Simulation summary

## CeSbTe (space group P4/nmm), (001) surface, 9.0 Å film
r²SCAN results
surface energy per unit area: 0.3 J m⁻²

## In2Al (space group C2/c), (001) surface, 8.9 Å film
HISS results
remark: doubtful: it includes the strain energy of another functional's geometry
surface energy per unit area: 0.5 J m⁻²

## Cs2TlVSe4 (space group I-42m), (100) facet, 12.7 Å thin film
optPBE-vdW results
remark: doubtful: it includes the strain energy of another functional's geometry
surface energy per unit area: 0.3 J m⁻²

## Ba2MgS2I2 (space group I4/mmm), (100) surface, 5.0 Å film
PET-MAD-S 1.6 (machine-learned potential) results
surface energy per unit area: 0.4 J m⁻²